According to DFT (r2SCAN), CaLaPd5Ga2 [P4/mmm, #123] has a plasma frequency of 4.13 eV, a rms Fermi velocity of 6.22 ×10⁵ m/s, a resistivity times mean free path of 19.8 ×10⁻¹⁶ Ω m², a lowest plasma frequency of 3.84 eV, a highest plasma frequency of 4.26 eV and a resistivity times mean free path along best axis of 18.1 ×10⁻¹⁶ Ω m².
According to DFT (r2SCAN), Ni5Al3 [Pbam, #55] has a plasma frequency of 3.16 eV, a rms Fermi velocity of 2.85 ×10⁵ m/s, a resistivity times mean free path of 16.0 ×10⁻¹⁶ Ω m², a lowest plasma frequency of 2.84 eV, a highest plasma frequency of 3.36 eV and a resistivity times mean free path along best axis of 15.1 ×10⁻¹⁶ Ω m².
According to DFT (r2SCAN), CaY2InN [P4/mmm, #123] has a plasma frequency of 0.98 eV, a rms Fermi velocity of 3.64 ×10⁵ m/s, a resistivity times mean free path of 205 ×10⁻¹⁶ Ω m², a lowest plasma frequency of 0.87 eV, a highest plasma frequency of 1.16 eV and a resistivity times mean free path along best axis of 159 ×10⁻¹⁶ Ω m².
At the r²SCAN+rVV10 level, Ho6RhBi2 [P-62m] shows a plasma frequency of 1.90 eV, a rms Fermi velocity of 2.86 ×10⁵ m/s, a resistivity times mean free path of 43.5 ×10⁻¹⁶ Ω m², a lowest plasma frequency of 1.43 eV, a highest plasma frequency of 2.60 eV and a resistivity times mean free path along best axis of 26.3 ×10⁻¹⁶ Ω m².
At the DFT (r2SCAN) level, Cu3ZnTe4 [P-43m, #215] shows a plasma frequency of 4.11 eV, a rms Fermi velocity of 5.30 ×10⁵ m/s and a resistivity times mean free path of 18.0 ×10⁻¹⁶ Ω m².
At the DFT (r2SCAN) level, Ca2AuSn [Amm2, #38] shows a plasma frequency of 3.30 eV, a rms Fermi velocity of 5.74 ×10⁵ m/s, a resistivity times mean free path of 29.3 ×10⁻¹⁶ Ω m², a lowest plasma frequency of 2.04 eV, a highest plasma frequency of 4.91 eV and a resistivity times mean free path along best axis of 16.3 ×10⁻¹⁶ Ω m².
At the DFT (r2SCAN) level, Ti2V5Mo2 [C2/m, #12] shows a plasma frequency of 3.15 eV, a rms Fermi velocity of 2.36 ×10⁵ m/s, a resistivity times mean free path of 12.9 ×10⁻¹⁶ Ω m², a lowest plasma frequency of 2.32 eV, a highest plasma frequency of 4.23 eV and a resistivity times mean free path along best axis of 7.34 ×10⁻¹⁶ Ω m².
At the DFT (r2SCAN) level, V3Cr2Ga [P4/mmm, #123] shows a plasma frequency of 2.55 eV, a rms Fermi velocity of 2.16 ×10⁵ m/s, a resistivity times mean free path of 18.2 ×10⁻¹⁶ Ω m², a lowest plasma frequency of 0.83 eV, a highest plasma frequency of 3.06 eV and a resistivity times mean free path along best axis of 12.6 ×10⁻¹⁶ Ω m².